B3LYP-D4/C-PCM with 12 explicit outer waters predicts that [SiO(C6H5O)(OH)2]⁻(aq) (tetrahedral, singlet, ligand bound by 1 phenolic O; ligand, in any protonation state: phenolate) has a mean Si–O(phenolic) bond length of 1.675 Å, a mean Si–oxo bond distance of 1.585 Å, a Si–O(H) bond length (avg.) of 1.647 Å, a no. of H-bonds donated to outer H₂O of 2 and a no. of H-bonds accepted from outer H₂O of 5.